Fe2Ni2In (R-3m, No. 166) by LDA -> net magnetic moment μ 1.28 μB/atom
Fe3Ge (Fm-3m), +2.4% uniaxial strain along [111], other dimensions held by PBEsol (remark: without LO-TO splitting) -> maximum zone-center phonon frequency (no LO-TO splitting) 264 cm^-1
NiPtAg2O4 (P2/m) by PET-OMat-S (machine-learned potential) -> atomic volume 13.4 Å³/atom
V2Os (P-3m1, No. 164) by r2SCAN-L -> calculated bandgap energy 0.00 eV
CsYTe2 (P6_3/mmc, No. 194) by PBEsol -> C13 19.22 GPa, C33 55.71 GPa, C44 19.92 GPa, Poisson's ratio (Hill) 0.258, v_L (polycrystal) 3.146 km s⁻¹, v_t (polycrystal) 1.797 km s⁻¹
Mo6SiAs (Pm-3, No. 200) by PBEsol -> average DOS within approximately ±0.2 eV of the Fermi level 0.498 states/eV per atom, G_Hill 123.2 GPa, isotropic Young's modulus in the Voigt–Reuss–Hill (VRH) scheme 319.5 GPa, C11 466.5 GPa, C12 160.1 GPa, C44 106.4 GPa
ScTaO4 (C2/c, No. 15), ε_biax = -2.4% in the (001) plane by HSE06 -> atomic volume 10.7 Å³/atom
ZnAl2O4 (Cmcm, No. 63) by LDA (remark: doubtful: it includes the strain energy of another functional's geometry) -> heat of formation -2.81 eV atom⁻¹; vs experiment: ZnAl2O4 (Fd-3m): formation enthalpy -2071 kJ/mol (298 K)
Ta2AgAl5 (P4/mmm, No. 123) by EAM (force field) -> wavenumber of the lowest-lying optical phonon at the Brillouin zone centre (negative if imaginary) 60.86 cm^-1
CuGa5Te8 (P-42m, No. 111) by PBEsol -> heat of formation -0.26 eV atom⁻¹
Nb3In (Pm-3n, No. 223), ε_biax = -0.5% in the (110) plane by PET-OMAD-S (machine-learned potential) -> E(ε) − E(0) 0.291 meV/atom, half-trace of the in-plane stress tensor (compression negative) -0.551 GPa
MgHfZn (I4mm, No. 107) by PBEsol -> wavenumber of the lowest-lying optical phonon at the Brillouin zone centre (negative if imaginary) 137.5 cm^-1, basal-plane ρ_e-ph at 300 K 16.65 μΩ·cm, c-axis resistivity due to electron-phonon scattering at 300 K 68.53 μΩ·cm, e-ph coupling constant 0.338, electron MFP at 300 K 6.304 nm